Simulation summary

formula	space group	case	functional	remark	result
Mg5PdAl	P4/mmm, No. 123	-	PBEsol	-	density of states within about 0.2 eV of the Fermi level 0.335 states/eV per atom
Sr2CdH6	Fm-3m	-	PET-OMAD-S (machine-learned potential)	without LO-TO splitting	highest zone-center phonon frequency 1248 cm-1
BaCu2As2	P4/mmm, No. 123	-	PET-MAD-S 1.6 (machine-learned potential)	without LO-TO splitting	highest zone-center phonon frequency 222 cm-1
Ba2MnZn2As2O2	I4/mmm, No. 139	biaxial ε∥ = -1%, (001) plane	r2SCAN+rVV10	-	density of states within about 0.2 eV of the Fermi level 0.058 states/eV per atom; spin polarisation near the Fermi level 33.94 %; largest spin moment on one atom 4.134 μB; energy relative to the unstrained cell 2.084 meV/atom; mean in-plane stress, positive in tension -1.780 GPa
In2CoNiSb2	R3m, No. 160	-	r2SCAN+rVV10	-	formation energy -0.11 eV/atom
BaAu2P4	Fddd, No. 70	-	PBEsol	without LO-TO splitting	highest zone-center phonon frequency 441 cm-1
SnGe12Si3	P3m1, No. 156	biaxial ε∥ = +1.5%, (0001) plane	PBEsol	without LO-TO splitting	highest zone-center phonon frequency 381 cm-1
B2 NiAl	-	shear strain of +4.5% between the [001] and [110] directions	PBEsol	without LO-TO splitting	highest zone-center phonon frequency 335 cm-1
InGaAlSb3	Cmc21	-	PET-MAD-S 1.6 (machine-learned potential)	-	shear modulus (Hill average) 25.18 GPa; Young's modulus (Hill average) 64.07 GPa; Poisson's ratio (Hill average) 0.272; Vickers hardness (empirical estimate) 3.802 GPa; longitudinal speed of sound in a polycrystal 3.959 km/s; transverse speed of sound in a polycrystal 2.214 km/s
Zn2Si	Fm-3m, No. 225	biaxially strained by +2% in the (001) plane, cell otherwise fixed	HSE06	without LO-TO splitting	highest zone-center phonon frequency 208 cm-1
GaAl5P6	C222, No. 21	-	PBEsol	-	volume 20.4 Å³/atom
LaRh2B2O	I4/mmm, No. 139	-	rev-vdW-DF2	-	density of states within about 0.2 eV of the Fermi level 0.347 states/eV per atom